- Be2C (Fm-3m): r2SCAN, quasi-harmonic to first order mean linear thermal expansion at 300 K by r2SCAN 7.2 10⁻⁶/K, mean linear thermal expansion from 300 to 1000 K by r2SCAN 11.1 10⁻⁶/K, mean Grüneisen parameter at 300 K by r2SCAN 1.36 [measured: linear thermal expansion coefficient 10.5 10⁻⁶/K (293 to 973 K, mean)]
- BeB2S4 (I-42m, No. 121): r2SCAN, quasi-harmonic to first order mean linear thermal expansion at 300 K by r2SCAN 6.1 10⁻⁶/K, mean linear thermal expansion from 300 to 1000 K by r2SCAN 8.1 10⁻⁶/K, mean Grüneisen parameter at 300 K by r2SCAN 0.85